{"compound": "Mo4 Pd4 V7 W1", "space_group": "I4mm", "method": "PET-MAD-S 1.6 (machine-learned potential)", "polycrystalline shear wave velocity [km s⁻¹]": 2.762, "Debye temperature from elastic wave velocities [K]": 377.3}
{"compound": "As5 Cd6 K3 P1 Rb3", "space_group": "P31m", "method": "PET-OMat-S (machine-learned potential)", "polycrystalline shear wave velocity [km s⁻¹]": 1.962, "Debye temperature from elastic wave velocities [K]": 203.5}